DFT results

* ordered ReSe0.5Te1.5 in #2, neutral rhenium self-interstitial (Re_i), 36-atom simulation cell: r²SCAN+rVV10 (remark: doubtful) total spin magnetic moment of the cell 1 Bohr magnetons, maximum spin magnetic moment on a single atom 0.481 Bohr magnetons
* Fe3Pt2Ni(100) surface in #12, film 19.2 angstroms in thickness: GAM net magnetization 1.74 Bohr magnetons per atom
* CaPtCuGa2 in I-4m2, (100) surface, 4.1 Å film: HSE (remark: doubtful) density of states N(E) averaged over approximately E_F ± 0.2 eV 0.414 states/eV per atom
* NiAlP, (110) film, about 12 Å thick (on the ordered crystal's own axes), with In for the outermost Al: SOGGA work function φ 4.21 eV
* TiAlV2C4 in #12: r²SCAN unit cell dimension a 9.956 Å, b lattice parameter 2.961 Å, length of lattice vector c 5.123 Å, calculated density 5.015 g/cm³, average nearest-neighbor distance ⟨d_NN⟩ 2.078 Å, β angle of the conventional unit cell 99.69 deg
* Mg9Si5 in P63/m, Pb substituting for Mg (4-fold site), 1 in 18: r²SCAN+rVV10 density of states N(E) averaged over approximately E_F ± 0.4 eV 0.143 states/eV per atom
* BaAu4As2(010) surface in #12, film 13.2 angstroms in thickness: GGA-PBEsol (remark: doubtful: this method may have relaxed the cell to another structure than the given one) surface energy σ 0.78 J/m^2
* RaGa2Br6 in #146, ultrathin sheet, 1 monolayer: r²SCAN+D3(BJ)+SOC ionisation energy 7.01 eV
* MgCdZn4O6 in #143, neutral oxygen vacancy (V_O) (next to 1 Cd, 1 Mg and 2 Zn), 36-atom simulation cell: DFT-LDA calculated largest gap near E_F 1.459 eV, calculated HOMO-LUMO energy gap ΔE_HL 1.459 eV
* CuBiS2 in Fdd2, (100) surface, 3.8 Å film: HSE ionisation energy 4.93 eV
* IrNi4 in I4/m, (101) surface, 9.0 Å film: HSE net magnetization 0.93 Bohr magnetons per atom
* In4Ga4SSe7 in #1, neutral selenium self-interstitial (Se_i), vs. pure elements, 32 atoms/cell: DFT-LDA (remark: doubtful: it includes the strain energy of another functional's geometry) defect formation enthalpy ΔH_f 0.36 eV
* Ti5Mo in #2: HSE calculated bandgap 0.00 eV
* Ta4Ni3 in Cmmm: HISS density of states N(E) averaged over approximately E_F ± 0.4 eV 0.609 states/eV per atom
* Zr4Ag in I4/mmm, Cd substituting for Ag, 1 in 5: HSE energy of substitution -0.06 eV
* Pd7Al in #225, neutral palladium vacancy (V_Pd) (next to 12 Pd), 32-atom simulation cell: r²SCAN density of states N(E) averaged over approximately E_F ± 0.4 eV 1.091 states/eV per atom
* Al2PAs in P-6m2, (11-20) surface, 7.3 Å film: PBEsol+D3(BJ) (remark: doubtful: it includes the strain energy of another functional's geometry) surface energy σ 1.16 J/m^2
* MoGe2O6(001) surface in #15, film 10.6 angstroms in thickness: HSEsol net magnetization 0.11 Bohr magnetons per atom
* KHfO3 in #12: GGA-PBEsol atomic volume 14.0 Å³/atom
* NbPd in C2/m: PET-MAD-S 1.6 (machine-learned potential) (remark: without LO-TO splitting) highest-frequency Γ mode without LO–TO splitting 224 cm⁻¹
* TaPtS2Se2 in P3m1: rVV10 density of states N(E) averaged over approximately E_F ± 0.4 eV 0.337 states/eV per atom
* La2Ni2GeSi in P-6m2, Co substituting for Ni (next to 3 Ge), 1 in 8: BLYP (remark: doubtful: it includes the strain energy of another functional's geometry) energy of substitution 0.56 eV
* Ta3Nb2Te4 in #8: HSE12s atomic volume 21.3 Å³/atom
* titanium monosulphide in #194: GFN1-xTB (tight binding) density of states N(E) averaged over approximately E_F ± 0.4 eV 3.249 states/eV per atom